1. Ag$_2$ZnAl (space group No. 123): r²SCAN interband ε2 (3 eV) 13, interband ε2 (5 eV) 2.2
2. Er$_3$NiGaS$_7$ (space group No. 173): r²SCAN shifted to the HSE06 gap (remark: 4f levels left out) onset of direct absorption at 1 per μm 2.96 eV, calculated onset above band gap 0.12 eV, onset of direct absorption at 10 per μm 3.06 eV, direct absorption at 589 nm 0.00 per μm, efficiency of an ideal solar cell 0.5 μm thick by direct absorption 4.8 %